DFT results

[r²SCAN shifted to the HSE06 gap] Bi2LaNa3S6 (C2/m): threshold energy for direct absorption of 1 per micrometer = 3.29 eV, calculated absorption onset relative to the band gap = 0.33 eV, threshold energy for direct absorption of 10 per micrometer = 3.44 eV, 589 nm absorption coefficient due to k-conserving transitions = 0.00 per μm, η_max of an ideal 0.5 μm thick solar cell (direct transitions only) = 2.3 %